Computed values

Calculations on alpha-Ga2O3(10-11) (8.3 Å slab) with DFT-PBE (remark: doubtful: it includes the strain energy of another functional's geometry) yield a surface energy of 1.54 J/m2. With SevenNet-l3i5 (machine-learned potential), we obtain for B2 Ba1 Cu2 La2 O10 Sr1 (P4) a shear modulus (Hill average) of 36.04 GPa, a Young's modulus (Hill average) of 96.71 GPa, a highest zone-centre vibration of the computed cell of 1197 cm⁻¹, an energy of mixing from BaLaCuBO5 and SrLaCuBO5 in the P4bm structure of 0.772 meV/atom, a Poisson's ratio (Hill average) of 0.342 and a longitudinal speed of sound in a polycrystal of 5.120 km/s. Calculations on S1 Te2 Zn3 (C222) with DFT-PBEsol yield a hole mass (harmonic mean over directions) of 0.225 m_e. With DFT (LDA), we obtain for a neutral missing Pd atom (8-fold site) in Pd5 Sr1 (P6/mmm) (36-atom supercell) a density of states within about 0.4 eV of the Fermi level of 0.825 states/eV per atom. With DFT-r2SCAN, we obtain for Al5 As1 Ga1 P5 (Cm) a density of states within about 0.4 eV of the Fermi level of 0.187 states/eV per atom. With DFT-PBE, we obtain for substitutional Cu on the Li site in Li1 Mg1 Sr4 (I422) (site fraction 1/4) a density of states within about 0.4 eV of the Fermi level of 0.976 states/eV per atom. With DFT-r2SCAN, we obtain for Al2 N1 P1 (P-4m2) (remark: doubtful: it includes the strain energy of another functional's geometry) an energy of mixing from AlN and AlP in the F-43m structure of 309.7 meV/atom. Calculations on substitutional S on the N site in N1 V1 (P6_3/mmc) (12.5% S substitution) with DFT-r2SCAN yield a lattice constant a of 2.815 Å, a lattice constant c of 5.372 Å, a mean distance from the doped site to its 6 nearest neighbours of 2.227 Å and a change in volume per atom of 6.938 %. Calculations on Al1 Ga1 P2(11-20) (P3m1) (7.6 Å slab) with DFT-r2SCAN yield an ionization energy of 5.93 eV. Calculations on substitutional As on the S site (next to 3 Ta) in Nb1 S4 Ta1 (P6_3/mmc) (12.5% As substitution) with PBE+D3(BJ) yield a density of states within about 0.4 eV of the Fermi level of 0.547 states/eV per atom. With optB88-vdW, we obtain for Co5 Os1 (R32) (remark: doubtful: it includes the strain energy of another functional's geometry) an energy of mixing from Os and Co in the P63/mmc structure of 63.37 meV/atom. Calculations on Hf1 S1 Te1 (P3m1) with DFT (LDA) yield a density of states within about 0.2 eV of the Fermi level of 0.243 states/eV per atom and a mean Fermi velocity of 3.962 10⁵ m/s. Calculations on Bi substituting for Sb in Li2AgSb (Cmcm) (1 in 8) with WC (remark: doubtful: it includes the strain energy of another functional's geometry) yield a substitution energy of 0.34 eV. With HSE06@PBE, we obtain for S2 Sn1(110) (I-42d) (11.7 Å slab) a calculated band gap of 2.64 eV. Experiment gives bulk S2 Sn1 (hexagonal, P-3m1) a band gap of 2.3 eV. With PBE+D3(BJ), we obtain for the (11-20) surface of MgGeN2 (P3m1) (6.5 Å film) (remark: doubtful: it includes the strain energy of another functional's geometry) a surface energy of 1.47 J/m2. With HSE03, we obtain for substitutional vanadium on the Nb site in Hf1 Nb1 S4 (P-3m1) (site fraction 1/4) a largest spin moment on one atom of 1.669 μB. Calculations on Ge1 Ni1 Pd1 Si1(100) (Pmn2_1) (6.9 Å slab) with DFT-PBEsol yield a density of states within about 0.2 eV of the Fermi level of 0.430 states/eV per atom. Calculations on a 2D form of Br2 Ca1 with DFT-HSE06 yield an electron affinity of 2.01 eV. Calculations on a sheet of ZrSeS with DFT (LDA) yield an ionization energy of 6.06 eV. With DFT-r2SCAN, we obtain for La substituting for Ba in BaScGeH (P-6m2) (1 in 8) a substitution energy of 0.02 eV. With DFT-PBEsol, we obtain for CuAu-type NaBi(110) (19.2 Å slab) a work function of 3.21 eV. With GFN1-xTB (tight binding), we obtain for gamma-CuBr (F-43m) a longitudinal speed of sound in a polycrystal of 3.703 km/s, a transverse speed of sound in a polycrystal of 1.552 km/s and an elastic Debye temperature of 180.0 K. Measurements on it find a longitudinal speed of sound of 3.33 km/s (single crystal, low temperature, resonant Brillouin scattering) and a Debye temperature of 207 K (300 K). With rSCAN, we obtain for a 2D form of Mo1 S1 Se1 (Cm) (1 ML) (remark: doubtful) an ionization energy of 5.70 eV. With DFT-r2SCAN, we obtain for L10 NiZn(110) (9.4 Å slab) a density of states within about 0.2 eV of the Fermi level of 0.451 states/eV per atom.